AlCoMn2 in F-43m, No. 216, +3% [110]/[001] shear strain
functional: TASK
remark: doubtful: the run may have ended in a false, metastable or unconverged electronic or spin state
magnetic moment: 2.05 μB/atom
observed: unstrained AlCoMn2 (inverse Heusler, F-43m): saturation moment per atom 0.5 μB

CoRhFeSi in F-43m, No. 216, under uniaxial strain of -2% in the [001] direction
functional: SCAN+rVV10
magnetic moment: 1.38 μB/atom